DFT results

AlIn2N3 (Imm2), uniaxial [001] strain of -2.4%
functional: SevenNet-l3i5+D3(BJ) (machine-learned potential)
E_strained − E_unstrained: 2.211 meV per atom
longitudinal stress in uniaxial tension (+) or compression (−): -2.099 GPa

lanthanum lutetium oxide (Pnma), uniaxial [010] strain of -1.5%
functional: SevenNet-l3i5 (machine-learned potential)
E_strained − E_unstrained: 1.643 meV per atom
longitudinal stress in uniaxial tension (+) or compression (−): -2.414 GPa

Sn6MgZnO8, sheet, +1% biaxial strain in its plane
functional: CHGNet 0.3.0 (machine-learned potential)
E_strained − E_unstrained: 1.009 meV per atom
average in-plane stress σ2D (+ tensile, − compressive): 0.426 N/m

NbZr2Ta3N3 (Cm), under biaxial strain of +1.5% in the (001) plane
functional: PET-OMat-S (machine-learned potential)
E_strained − E_unstrained: 7.222 meV per atom
average in-plane stress (σxx + σyy)/2 (tensile > 0): 5.264 GPa

wurtzite copper monochloride (P63mc), under biaxial strain of -3% in the (0001) plane
functional: LDA
E_strained − E_unstrained: 6.396 meV per atom
average in-plane stress (σxx + σyy)/2 (tensile > 0): -1.816 GPa

Al2AgCuSe4 (I-4), under biaxial strain of +2% in the (001) plane, other dimensions fixed
functional: MACE-MPA-0+D3(BJ) (machine-learned potential)
E_strained − E_unstrained: 7.353 meV per atom
average in-plane stress (σxx + σyy)/2 (tensile > 0): 2.442 GPa

Ni2FeMnP2 (Pmn21), under biaxial strain of -1% in the (001) plane
functional: PET-OMat-S (machine-learned potential)
E_strained − E_unstrained: 1.920 meV per atom
average in-plane stress (σxx + σyy)/2 (tensile > 0): -2.844 GPa

rutile TiO2 (P42/mnm), -1% uniaxial strain along [100]
functional: CHGNet 0.3.0 (machine-learned potential)
E_strained − E_unstrained: 0.425 meV per atom
longitudinal stress in uniaxial tension (+) or compression (−): -1.187 GPa